Computed values

LDA on r2SCAN+rVV10 geometries gives a freestanding (001)-oriented ZrO2 thin film 6 cation layers thick, cut from the ferroelectric orthorhombic Pca2_1 phase (polar axis c, 1×2 cell, with 2 × (OH⁻ added on the positive face and H⁺ added on the negative face), doped with 2 Dy for Zr and 1 O vacancy per 53 Å² cell, dopants in the outermost cation layer at the polarization's positive face) (remark: not checked against measurements; includes a lasting rearrangement of the host) a solution energy per Dy, taking up bixbyite Dy2O3 and giving off monoclinic ZrO2 of -0.223 eV per Dy.
r2SCAN on r2SCAN+rVV10 geometries gives an unsupported 6-cation-layer Hf0.5Zr0.5O2 (101) slab cleaved from the tetragonal P42/nmc phase (indexed on a 3.6 × 3.6 × 5.2 Å cell, Hf and Zr in alternate planes, bare, doped with 2 Dy for Hf and 1 O vacancy per 45 Å² cell, dopants in the second cation layer) (remark: not checked against measurements) a solution energy per Dy, taking up bixbyite Dy2O3 and giving off monoclinic HfO2 of -0.735 eV per Dy and a vacuum-level offset of the doped film minus that of the undoped film (dopant-side face relative to the opposite face) of -1.09 eV.